DFT results

At the r²SCAN level, tetragonal Gd2NH3 (I-42d) shows a density of 6.86 g cm⁻³, a decomposition energy (negative if stable) of 44 meV per atom and a crystal binding energy relative to isolated atoms of 4.31 eV/atom.
According to r²SCAN, V3Ge5As (C2) has a density of 7.48 g cm⁻³, a decomposition energy (negative if stable) of 171 meV per atom, a crystal binding energy relative to isolated atoms of 4.16 eV/atom and a density of states at the Fermi level of 0.24 per eV per atom.
According to r2SCAN+rVV10, hexagonal YNb4Se8 (P63/mmc) has a density of 6.08 g cm⁻³, a decomposition energy (negative if stable) of -5 meV per atom, a crystal binding energy relative to isolated atoms of 5.36 eV/atom and a density of states at the Fermi level of 0.30 per eV per atom.
According to r²SCAN, GeTa2O6 (Cc) has a density of 7.64 g cm⁻³, a decomposition energy (negative if stable) of 31 meV per atom and a crystal binding energy relative to isolated atoms of 6.77 eV/atom.